Simulation summary

According to G0W0@r²SCAN (with r²SCAN's spin-orbit coupling added), Ca₂ZrO₄ in Pbam has a calculated Eg^dir (G0W0+SOC) of 6.23 eV and a calculated offset of the smallest direct gap above the band gap in G0W0 with SOC of 0.00 eV. According to r²SCAN+rVV10, the Ac₃InSe₆(021) surface in Cmc2₁ has a γ_surf of 0.63 J/m2. According to GW (G0W0@r²SCAN), BaBe2Si2O7 in Pmn21 (start: r²SCAN) has a calculated VBM–CBM gap of 9.10 eV. According to r²SCAN+D4, rhombohedral antimony(III) selenide has an energy of exfoliation of 16.5 meV/Å² and an exfoliation energy excluding the vdW contribution of 4.92 meV/Å². According to r2SCAN, ZnInAsSe in R3m has a dE_g/dT near 300 K (fixed lattice, r2SCAN phonons) of -0.302 meV/K. At the HSE06 level, LiLa(CO3)2 in C2/c shows a calculated direct gap Eg^dir of 7.00 eV. At the RPBE level, the Ru₂WSi(102) surface in P4/mmm shows a ΔE_H (RPBE) of -0.81 eV, a RPBE Ead(CO) of -1.786 eV and a difference in adsorption energy (H minus CO) calculated with the RPBE functional of 0.98 eV. According to HSE06, Ta₃Nb₈SbO₂₈F₄ in Cmmm has a calculated VBM–CBM gap of 3.37 eV. At the r²SCAN+rVV10 level, CeRhIn₄Sb in P4/mmm shows a modulus of rigidity of 39 GPa and a Young's modulus E of 99 GPa. At the r²SCAN, without spin-orbit coupling, over all directions level, double perovskite barium indium niobate shows a CBM effective mass of 2.50 m₀. At the r²SCAN+rVV10 level, the (0001) surface of GaGeS3 in P-31m shows a γ_surf of 0.14 J/m2. According to r2SCAN, the In₂GeSe(211) surface in I4̄2d has a γ_surf of 0.54 J/m2. According to r²SCAN+rVV10, RbCrV₂O₇ in P2/c has a modulus of rigidity of 49 GPa and a Young's modulus E of 120 GPa. According to r2SCAN, TaBe8Sn3Si4As16 in I-4 has a heat of formation of -0.21 eV per atom. At the r2SCAN level, HfZr15O32 in I-42m shows an atomic volume of 11.3 A^3/atom. At the r2SCAN level, interstitial Ni in YTa2N4 in Cmcm shows a binding energy Eb of one inserted Ni atom of -1.21 eV, a relaxation volume of one Ni interstitial of 7.2 Å^3 and a Ni-induced change in net cell magnetic moment (one atom added) of 0.00 μ_B.